* PbYCuS3 (space group Pnma): r²SCAN+rVV10 electron effective mass m* 0.77 m₀
* Be2InF7 (space group P21): r²SCAN+rVV10 electron effective mass m* 0.80 m₀
* TlScF6 (space group R-3): r²SCAN electron effective mass m* 0.98 m₀
* Bi2ThO4Cl2 (space group I4/mmm): r²SCAN+D4 electron effective mass m* 0.47 m₀
* Cs2GeCl6 (space group Fm-3m): r²SCAN+rVV10 electron effective mass m* 0.63 m₀
* CaHg2F6 (space group I4/mmm): r²SCAN+rVV10 electron effective mass m* 0.45 m₀
* ScWReO8 (space group P3m1): r²SCAN electron effective mass m* 2.72 m₀
* IF5 (space group I4): r²SCAN electron effective mass m* 1.87 m₀
* AlVO4 (space group R32): r²SCAN+rVV10 (remark: or more) electron effective mass m* 50.00 m₀
* Pb2ZnSi2O7 (space group P-421m): r²SCAN electron effective mass m* 0.40 m₀
* NaLi2BiCl6 (space group R-3): r²SCAN+rVV10 electron effective mass m* 3.00 m₀
* Pb2MgTeO6 (space group Fm-3m): r²SCAN+rVV10 electron effective mass m* 0.50 m₀